Computed values

| Formula | Case | Theory | Remark | Result |
|---|---|---|---|---|
| bare RuAl(110) | ordered monolayer of the phosphonic acid C12H11O3P (R-PO(OH)2 → RPO3H* + ½ H2, R = biphenyl-4-yl) | rev-vdW-DF2 | not checked against measurements; r2SCAN+rVV10's magnetism here may be an artefact; a small difference, which magnifies errors | reaction energy per additional molecule as coverage goes from 3.19 to 3.99 nm⁻² (negative if favourable) -2.5 eV |
| clean nickel (111) surface | ordered monolayer of the amine C18H39N (R-NH2 → RNH2*, R = octadecyl) | BEEF-vdW on rev-vdW-DF2 geometries | not checked against measurements; a small difference, which magnifies errors | reaction energy per additional molecule as coverage goes from 3.85 to 4.81 nm⁻² (negative if favourable) -1.2 eV; reaction energy per additional molecule as coverage goes from 4.81 to 5.50 nm⁻² (negative if favourable) -0.8 eV |
| bare (101)-oriented anatase TiO2 substrate | ordered monolayer of the phosphonic acid C11H26NO3P (R-PO(OH)2 → RPO3H* + H*, R = 11-aminoundecyl, H* on a surface anion) | rev-vdW-DF2 | not checked against measurements; a small difference, which magnifies errors | reaction energy per additional molecule as coverage goes from 2.58 to 3.45 nm⁻² (negative if favourable) -2.8 eV |
| clean tungsten (110) surface | ordered monolayer of the sulfonic acid C18H38O3S (R-SO3H → RSO3* + ½ H2, R = octadecyl) | BEEF-vdW on rev-vdW-DF2 geometries | not checked against measurements; a small difference, which magnifies errors | reaction energy per additional molecule as coverage goes from 3.54 to 4.04 nm⁻² (negative if favourable) -2.4 eV; reaction energy per additional molecule as coverage goes from 4.04 to 4.72 nm⁻² (negative if favourable) -4.4 eV |